PBEsol gives Pt2Si [I4/mmm] a (ρλ)_ab of 17.46 10⁻¹⁶ Ω m² and a ρλ along the c-axis of 6.243 10⁻¹⁶ Ω m².
r2SCAN+rVV10 gives tetragonal MgRbCsSe₂ [I-4m2] a formation enthalpy of -1.00 eV/atom.
r²SCAN gives tetragonal AgPdSc [I4mm] a phonon-induced electrical resistivity parallel to the basal plane at room temperature of 16.23 micro-ohm cm, a ρc (phonon-limited, 300 K) of 13.57 micro-ohm cm, an electron-phonon coupling constant λ of 0.265 and an electronic mean free path ℓ at room temperature of 9.124 nm.
PET-MAD-S 1.6 (machine-learned potential) predicts that LiBa2AgSb2 [P-6m2] has a formation enthalpy of -1.05 eV/atom.
r²SCAN gives orthorhombic Zr₃MgN [Pmmm] a maximum distance from N to its first-shell neighbors of 2.251 angstrom.
PBEsol predicts that monoclinic InCd₂LiTeSe₃ [Cm] has an electron effective mass of 0.12 m_e.
r²SCAN gives monoclinic Ni₃Ag₂CuO₆ [C2/m] (remark: doubtful) a mean atomic volume of 10.3 A^3/atom.
PBE0 predicts that rhombohedral Sn₆Si₃Ge [R3m] (at 3 GPa) has a computed band gap of 0.90 eV.